Calculated properties

Task: estimate the r2SCAN+rVV10 result for Ca$_{3}$PtSn$_{3}$Bi$_{2}$ [P-62m].
Answer: resistivity times mean free path along worst axis 31.2 ×10⁻¹⁶ Ω m²

Q: What does r²SCAN give for BaIr$_{2}$GaAs [I4mm]?
A: The colour CIELAB (L*) is 71, the colour CIELAB (a*) is 2, the colour CIELAB (b*) is 1 and the colour CIELAB (C*) is 2.

Task: estimate the r²SCAN result for LaNbSn$_{3}$ [P6$_{3}$/mmc].
Answer: interband ε2 (3 eV) 18 and interband ε2 (5 eV) 10

Task: estimate the r²SCAN result for the 193Ir Mössbauer spectrum of V2Rh6Ir [C2/m].
Answer: isomer shift against Ir metal (Ir) 1.31 mm/s